{"formula": "intermetallic Nb2Os", "sg": "P-3m1, No. 164", "xc": "DFT-r2SCAN", "a [Å]": 4.537, "unit-cell parameter c [Å]": 5.548, "ρ [g/cm³]": 12.63, "average nearest-neighbor distance [Å]": 2.764}
{"formula": "Pb4ZnSSe4", "sg": "Imm2, No. 44", "xc": "DFT-PBEsol", "lowest optical phonon frequency at Γ (imaginary shown as negative) [cm⁻¹]": -102.6}
{"formula": "AuCs5O2Te", "sg": "P4/mmm, No. 123", "xc": "GW (G₀W₀@HSE06)", "calculated minimum direct band gap [eV]": 2.399}
{"formula": "intermetallic Mo3IrRhAl3", "sg": "P3m1, No. 156", "xc": "DFT-r2SCAN", "remark": "doubtful: the average over energy may be far from the value at the Fermi level itself, and can even change the other way", "near-Fermi-level density of states (DOS, window half-width ≈ 0.2 eV) [states/eV per atom]": 0.501}
{"formula": "intermetallic LaZnGa", "sg": "Ima2, No. 46", "xc": "DFT-PBEsol", "K0 [GPa]": 63}
{"formula": "cesium gold bromide (Cs3Au2Br)", "sg": "Immm, No. 71", "xc": "MACE-MPA-0+D3(BJ) (machine-learned potential)", "formation energy per atom [eV atom⁻¹]": -0.80}
{"formula": "In3AlAsSb3", "sg": "P3m1", "case": "on the lattice of Ga3AlAsSb3", "xc": "DFT-PBEsol", "near-Fermi-level density of states (DOS, window half-width ≈ 0.2 eV) [states/eV per atom]": 0.030}
{"formula": "potassium barium bismuth iodide (KBaBiI6)", "sg": "P312, No. 149", "xc": "MACE-MPA-0 (machine-learned potential)", "lowest optical phonon frequency at Γ (imaginary shown as negative) [cm⁻¹]": -25.69}